Crystal; Symmetry; Case; Functional; Surface energy [J/m²]
ordered Ga0.25Al0.75P0.5As0.5; #156; (11-20) surface plane, 9.8 Å thin film; PET-MAD-S 1.6 (machine-learned potential); 0.8
Mg4ZnSn3; P4/mmm; (110) surface, 6.8 Å film; DFT-r2SCAN; 0.6